First-principles data

At the HSE06+D3(BJ) level, ordered LaGa$_{0.5}$Al$_{0.5}$ (R3m, no. 160) shows a density of states within about 0.2 eV of the Fermi energy of 0.538 states/eV per atom and an avg. Fermi velocity v$_{F}$ of 4.547 10⁵ m/s. At the MS-B86bl level, ScTi$_{3}$Sb$_{2}$P$_{2}$ (P3m1, no. 156) shows a density of states within about 0.2 eV of the Fermi energy of 0.557 states/eV per atom. According to HSE12s, LaIn$_{2}$Al (P4/mmm, no. 123) has a density of states within about 0.2 eV of the Fermi energy of 0.484 states/eV per atom, a Hill-averaged shear modulus G$_{H}$ of 36.62 GPa, a polycrystalline Young's modulus (Hill) of 90.64 GPa, a single-crystal elastic constant C11 of 106.0 GPa, a single-crystal elastic constant C12 of 33.30 GPa and a single-crystal elastic constant C13 of 34.21 GPa. At the LAK level, Ta$_{4}$ZnC$_{2}$P (P$\bar{6}$m2, no. 187) shows a density of states within about 0.2 eV of the Fermi energy of 0.308 states/eV per atom. According to HISS, SrCaAu$_{2}$Ga$_{2}$ (P$\bar{3}$m1, no. 164) has a density of states within about 0.2 eV of the Fermi energy of 0.415 states/eV per atom. According to DFT-PBEsol, Al3AsSb2 (P-3m1) has a density of states within about 0.2 eV of the Fermi energy of 0.399 states/eV per atom, a Hill-averaged shear modulus G$_{H}$ of 27.54 GPa, a polycrystalline Young's modulus (Hill) of 73.44 GPa, a single-crystal elastic constant C11 of 108.8 GPa, a single-crystal elastic constant C12 of 50.57 GPa and a single-crystal elastic constant C13 of 57.99 GPa. According to DFT-r2SCAN, PtNi$_{2}$Si$_{4}$ (R$\bar{3}$m, no. 166) (at 6 GPa) has a density of states within about 0.2 eV of the Fermi energy of 0.247 states/eV per atom. According to r2SCAN+rVV10, IrMnTe4 (P2/m) has a density of states within about 0.2 eV of the Fermi energy of 0.423 states/eV per atom, an electron spin polarization in an energy window around E$_{F}$ of 3.72 % and a maximum site-projected spin moment of 3.690 μB.